First-principles data

H/Si(001)-(2×1), H-covered everywhere but the reaction site, reaction SiCl2(g) → SiCl2* (addition to dangling bonds; the Si atom bridges the two sites) at the two atoms of one dimer (bare Si and bare Si), in-plane supercell area 2.36 nm²
functional: rev-vdW-DF2//r2SCAN+rVV10
remark: r2SCAN+rVV10 missed its lab check on barriers; a lower path may exist
Ea from the adsorbed state: 0.77 eV
ΔE‡ measured from the infinitely separated reactants: -1.12 eV
barrier for the reverse reaction: 1.26 eV

non-crystalline SiO2 with 4.1 surface OH per nm², reaction O-H* + (O)2GaMe* → (O)3Ga* + CH4 (later ligand exchange; following O-H* + GaMe3 → O-GaMe2* + CH4 and then O-H* + O-GaMe2* → (O)2GaMe* + CH4; the grafted Ga is bonded to two O of the surface), in-plane supercell area 1.45 nm²
functional: ωB97M-V//r2SCAN+rVV10 with a CCSD(T) cluster correction
remark: r2SCAN+rVV10 missed its lab check on barriers; may be largely strain; one patch of a glass that a learned potential made
activation energy barrier (Ea): 2.50 eV
reverse reaction barrier relative to the adsorbed product state: 1.31 eV